Cs2NbNiS4 (space group Fddd, no. 70) | r²SCAN+rVV10 | abs(CQ) for Ni: 67.6 MHz | highest Ni NQR frequency: 33.9 MHz | EFG Vzz (Nb): -8.02 ×10²¹ V/m² | EFG asymmetry parameter η at the Nb site: 0.25 | abs(CQ) for Nb: 62.1 MHz | highest Nb NQR frequency: 10.3 MHz
TmPtGa (space group Pnma, no. 62) | r2SCAN meta-GGA | mean Bader basin volume V_Bader of Tm: 14.8 Å3 | mean Bader basin volume V_Bader of Pt: 26.0 Å3 | mean Bader basin volume V_Bader of Ga: 15.4 Å3
Sc3Fe8Zn (space group R3m, no. 160) | r2SCAN meta-GGA | EFG Vzz (Zn): -0.05 ×10²¹ V/m² | EFG asymmetry parameter η at the Zn site: 0.00 | abs(CQ) for Zn: 0.154 MHz | highest Zn NQR frequency: 0.046 MHz
Rb2NaHoF6 (space group I4/m, no. 87) | r2SCAN meta-GGA | crystallographic density Dx: 4.61 g/cm³
Cs2Pa3NpO12 (space group R-3m, no. 166) | r2SCAN meta-GGA | computed minimum direct band gap: 1.08 eV | computed Eg (with SOC): 0.82 eV
ThGeO4 (space group I41/a, no. 88) | r2SCAN meta-GGA | shear modulus G: 70.9 GPa | Young modulus: 189 GPa | Poisson coefficient: 0.33 | crystallographic density Dx: 7.99 g/cm³ | incompressibility K: 188 GPa | universal elastic anisotropy index: 0.40 [lab value: density 7.98 g/cm³ (scheelite (α), directly measured density), bulk modulus 184 GPa (scheelite)]
LiNi3Si (space group Cmcm, no. 63) | r2SCAN meta-GGA | width of the hyperbolic region: 0.00 eV | absorptive part ε2 of the interband dielectric function averaged from 800 to 2500 nm: 30
TbRuGe (space group Pnma, no. 62) | r2SCAN meta-GGA | mean Bader basin volume V_Bader of Tb: 16.7 Å3 | mean Bader basin volume V_Bader of Ru: 20.8 Å3 | mean Bader basin volume V_Bader of Ge: 18.5 Å3
Ta5GeSi2 (space group I4/mcm, no. 140) | r2SCAN meta-GGA | shear modulus G: 138 GPa | Young modulus: 344 GPa | Poisson coefficient: 0.24 | crystallographic density Dx: 13.4 g/cm³ | incompressibility K: 225 GPa | universal elastic anisotropy index: 0.03
LaIn4 (space group Imma) | r2SCAN meta-GGA | NN In–In separation: 2.95 Å | closest La–In contact distance: 3.37 Å
pyrite-type MgF2 | r²SCAN + SOC | valence-band spin-orbit splitting ΔSO: 0.036 eV | spin-orbit-induced spin splitting in the valence band: 0.00 meV | VB spin-splitting coefficient α: 0.00 eV Å | CB spin splitting: 0.00 meV | k-linear conduction-band spin-splitting coefficient: 0.00 eV Å
CsGaSnS4 (space group P21/m) | r²SCAN+rVV10 | EFG Vzz (Cs): 3.10 ×10²¹ V/m² | EFG asymmetry parameter η at the Cs site: 0.42 | abs(CQ) for Cs: 0.257 MHz | highest Cs NQR frequency: 0.054 MHz | EFG Vzz (Ga): -2.58 ×10²¹ V/m² | EFG asymmetry parameter η at the Ga site: 0.75
TlBa2MnCl8 (space group P-1, no. 2) | r²SCAN+U+rVV10 | valence band edge splitting ΔEv between spin channels: 0.02 eV | onset of opposite-spin states above the bottom of the conduction band: 2.37 eV
RhPdPt4 (space group Fddd, no. 70) | r2SCAN meta-GGA | volume magnetization μ0M: 0.33 T | P(EF): 0.0 %
Y2RuZn (space group P4/mmm, no. 123) | r2SCAN meta-GGA | reflectivity at 450 nm: 43 % | reflectivity at 550 nm: 53 % | reflectivity at 633 nm: 52 % | reflectivity at 650 nm: 51 %
BaAu4Zn2 (space group I4/mmm, no. 139) | r2SCAN meta-GGA | unscreened Drude plasma energy: 4.70 eV | minimum unscreened plasma energy over polarizations: 4.59 eV | plasmonic quality factor −ε1/ε2 at 633 nm: 0.14 | fraction of incident sunlight absorbed by an opaque specimen: 36 % | light transmittance τv of a 10 nm layer: 20 % | width of the hyperbolic region: 0.00 eV
La2RhIn (space group Cmcm, no. 63) | r2SCAN meta-GGA | EFG Vzz (In): -15.6 ×10²¹ V/m² | EFG asymmetry parameter η at the In site: 0.19 | abs(CQ) for In: 291 MHz | highest In NQR frequency: 48.4 MHz
AgCr2O6 (space group P-1) | r²SCAN+U shifted to the HSE06 gap | computed optical absorption onset relative to Eg: 0.16 eV | direct absorption onset at α = 10 μm⁻¹: 2.22 eV | absorption coefficient at 589 nm from direct transitions: 6.5 per μm | theoretical maximum power conversion efficiency of a 0.5 μm thick solar cell from direct absorption: 22.0 %
Zr2AgGe2 (space group P4/mbm) | r2SCAN meta-GGA | volume-normalised absorption cross-section of a small spherical particle in water over 400–700 nm: 11 μm²/μm³ | volume-normalised absorption cross-section of a small spherical particle in water over 700–1350 nm: 5.4 μm²/μm³
Rb5Nb3OF18 (space group I4cm) | r2SCAN meta-GGA | conduction-band effective mass: 1.80 m₀
BaPt3GeP (space group Cmcm) | r2SCAN meta-GGA | closest Pt–P contact distance: 2.25 Å | closest Pt–Ge contact distance: 2.42 Å | closest Ba–Pt contact distance: 3.15 Å
Ti2NbAuC (space group P4/mmm, no. 123) | r2SCAN meta-GGA | T_Curie: 75 K | mean-field estimate of the ordering temperature: 89 K | θCW: 89 K | magnon energy bandwidth: 214 meV
SrAgF4 (space group C2/m, no. 12) | r2SCAN meta-GGA | B0: 51 GPa
Y4SiAsTe2 (space group P2/m, no. 10) | r²SCAN+rVV10 | reflectivity at 450 nm: 33 % | reflectivity at 550 nm: 34 % | reflectivity at 633 nm: 35 % | reflectivity at 650 nm: 35 %
CaIr2Si2 (space group P4/nmm) | r2SCAN meta-GGA | width of the hyperbolic region: 0.00 eV | absorptive part ε2 of the interband dielectric function averaged from 800 to 2500 nm: 37
Sr5NbN5 (space group Pbcm, no. 57) | r2SCAN meta-GGA | energy spacing of the two uppermost valence bands: 0.00 eV
CsLi6BiO6 (space group R-3m, no. 166) | r2SCAN meta-GGA | O 2p orbital occupancy per atom: 5.3 | oxygen 2p band centre (filled states only, valence band top at zero): -1.32 eV
CsNa2AgCl4 (space group Cmcm, no. 63) | r²SCAN+rVV10 | hole mass along the a-axis: 2.1 m₀ | c-axis hole effective mass: 2.5 m₀
Y5Ag4Ga (space group P4/mmm, no. 123) | r2SCAN meta-GGA | shear modulus G: 31.8 GPa | Young modulus: 83.1 GPa | Poisson coefficient: 0.31 | crystallographic density Dx: 6.65 g/cm³ | incompressibility K: 72.0 GPa | universal elastic anisotropy index: 0.19
Sc11Os4 (space group Fm-3m, no. 225) | r2SCAN meta-GGA | closest Sc–Os contact distance: 2.65 Å
Na2Cd3O4 (space group C2/m, no. 12) | r2SCAN meta-GGA | mean Bader basin volume V_Bader of Na: 9.1 Å3 | mean Bader basin volume V_Bader of Cd: 17.1 Å3 | mean Bader basin volume V_Bader of O: 15.2 Å3
KAgCrO4 (space group P21/m) | r2SCAN meta-GGA | EFG Vzz (Cr): -0.81 ×10²¹ V/m² | EFG asymmetry parameter η at the Cr site: 0.48 | abs(CQ) for Cr: 2.95 MHz | highest Cr NQR frequency: 1.53 MHz